Calculated properties

1. K2SnHfSe4 (Cmmm), P2/m order with 62% unlike pairs: DFT (LDA) (remark: doubtful: it includes the strain energy of another functional's geometry) energy relative to the P2/m ordering with 46% unlike pairs 261.1 meV per atom